| Formula | Space group | System | Functional | Remark | Result |
|---|---|---|---|---|---|
| hafnium oxide (HfO₂) | Pca2₁ | strontium–tantalum defect pair (Sr_Hf–Ta_Hf), charge 0, spin 1/2, about C1 symmetry, nucleus: Hf with 7 O at 2.01 to 2.31 Å, 2.08 Å from the atom with the most spin | hybrid DFT (HSE06) | this charge is never the stable one; the electron may be partly the host's own | ∫(ρ↑ − ρ↓) dV over the atom's Voronoi cell -0.012 electrons; integrated s spin density inside the atomic PAW sphere -0.001 electrons; l = 1 component of the spin population in the atom's PAW sphere -0.001 electrons; atomic d spin population ρ_d (PAW sphere) -0.012 electrons |
| α-cristobalite SiO₂ (101) with silanol number α_OH = 4.9 nm⁻² (single silanols) | - | N atom (in a molecule with no bond to the surface; bonded to 2 C and W; accepting an H bond from O; one of 2 alike) of intact adsorbed W(NtBu)2(NMe2)2, at a coverage of 0.61/nm² | HSE06 ΔSCF on r2SCAN+rVV10 geometries | its lab check passed, but had no case like this | N 1s core ionization energy (relative to the vacuum level of the surface with no adsorbate, calibrated using one experimental peak) 403.97 eV |